First-principles data

r²SCAN+rVV10 predicts that the reaction O-H* + O-SiMe2Cl* → (O)2SiMe2* + HCl (later ligand exchange; following O-H* + SiMe2Cl2 → O-SiMe2Cl* + HCl; the grafted Si is bonded to one O of the surface) on amorphous SiO2 with 4.1 OH per nm² (1.45 nm² cell) (remark: one patch of a glass that a learned potential made) has a zero-point energy correction to the activation energy of 0.00 eV and a ΔE$_{ZPE}$ of the reaction, with the products at infinite separation of -0.11 eV.